Calculated properties

At the PBE level, the (100) surface of LaPd2As2 (I4/mmm) (8.7 Å film) shows a calculated E_gap of 0.00 eV. In experiments on bulk LaPd2As2 (ThCr2Si2 type, collapsed tetragonal, I4/mmm), the band gap is 0 eV (a metal, no gap). At the HSE06@PBE level, a two-dimensional (2D) nanosheet of Ga2In2Se3Te (Pm) (layer count 2) shows a calculated E_gap of 1.61 eV. According to LDA, In3ScO6 (R3) has a calculated E_gap of 2.27 eV. At the PBE level, a (11-20)-oriented Al3PAs2 surface (P3m1) (4.0 Å thin film) shows a calculated E_gap of 2.05 eV. At the PBEsol level, a (11-20)-oriented Cu2TeSe surface (P-6m2) (10.1 Å thin film) shows a calculated E_gap of 0.00 eV. According to PBEsol+D3(BJ), Zn3CdTe4 (P-43m) has a calculated E_gap of 1.23 eV. At the GW (G₀W₀@PBE) level, AlGa3SbPAs2 (Pm) shows a calculated E_gap of 1.08 eV. According to AM05, a (001)-oriented slab of Al2Cu2Pt (thickness ≈ 13 Å, indexed as {110} in the underlying tetragonal cell, Ag substituted for the outermost Cu) has a calculated E_gap of 0.00 eV. At the LDA level, a (110)-oriented NiCoSi2 surface (Pmm2) (8.6 Å thin film) shows a calculated E_gap of 0.00 eV. According to r2SCAN+D3(BJ), a two-dimensional (2D) nanosheet of CdCl2-type magnesium dichloride (layer count 3) has a calculated E_gap of 6.74 eV. In the lab, bulk MgCl2 (R-3m) shows a band gap of 9.2 eV. At the HSEsol level, Cs3OBr (Pm-3m) shows a calculated E_gap of 1.29 eV. At the HSE06 level, orthorhombic tridymite (silicon dioxide) (C2221) shows a calculated E_gap of 7.28 eV. When SiO2 (quartz, P3121) is measured, the band gap is 9.0 eV (approximate).